Computed values

With DFT (r2SCAN), we obtain for ZnHg4SeTe4 in No. 44 an E_f of -0.27 eV/atom.

With hybrid DFT (HSE06), we obtain for TaB (tantalum monoboride) in No. 225 (on the lattice of TaC) an average DOS within approximately ±0.2 eV of the Fermi level of 0.132 states/eV per atom, an isotropic shear modulus μ (Hill approximation) of 221.9 GPa, a VRH-averaged elastic modulus E of 555.4 GPa, an elastic stiffness c11 of 830.1 GPa, an elastic stiffness c12 of 143.6 GPa and an elastic stiffness c44 of 164.5 GPa.